Computed values

Task: estimate the PET-OMat-S (machine-learned potential) result for W4TaZr (P63mc).
Answer: bulk modulus K 217 GPa

Q: What does OFR2 give for Te_I in AgBa2O6I (R-3) (1 out of 4) (remark: doubtful)?
A: The total spin moment per cell is 0.011 Bohr magnetons and the largest local magnetic moment (spin contribution) is 0.002 Bohr magnetons.

Task: estimate the rev-vdW-DF2 result for a two-dimensional structure of TiAsS4 (P2/m) (2L).
Answer: energy of cleavage 0.4 J/m2

Task: estimate the r2SCAN result for a vanadium-on-Hf substitution in barium hafnium sulfide (BaHfS3) (Cmmm) (1 out of 6).
Answer: total spin moment per cell 1 Bohr magnetons and largest local magnetic moment (spin contribution) 1.077 Bohr magnetons

Task: estimate the r2SCAN result for the (1 0 0) facet of bismuth oxysulfide (Bi2O2S) (Pnnm) (7.6 Å thick film).
Answer: valence band maximum below the vacuum level 5.1 eV

Q: What does HSE06 give for the (1 0 0) facet of Al2CuNi3 (Cmmm) (5.2 Å thick film) (remark: doubtful: it includes the strain energy of another functional's geometry)?
A: The surface energy σ is 2.1 J/m2.

Task: estimate the HISS result for Sc substituting for Al in τ-MnAl (P4/mmm) (1 in 16).
Answer: mean density of states in a window of roughly ±0.4 eV centred on E_F 0.339 states/eV per atom, spin polarization ratio near the Fermi energy -47.45 %, total spin moment per cell 56.52 Bohr magnetons and largest local magnetic moment (spin contribution) 3.874 Bohr magnetons

Q: What does PBEsol give for Rh substituting for Ti in ilmenite NiTiO3 (R-3) (1 in 8) (remark: not the ground state)?
A: The total spin moment per cell is 15 Bohr magnetons and the largest local magnetic moment (spin contribution) is 1.502 Bohr magnetons.